Computed values

Compound, Symmetry, Functional, Remark, Energy of mixing from NaLaTi2O6 and NaLaZr2O6 in the Cmmm structure [meV/atom]
LaNaO6TiZr, #10, PW91, doubtful: it includes the strain energy of another functional's geometry, 16.72